compound; symmetry; theory; result
PdCrO4; Cmmm; r2SCAN meta-GGA; incompressibility 249 GPa
RhBe2Al; Fm-3m; HSE06 hybrid DFT; theoretical band-gap energy 0.0 eV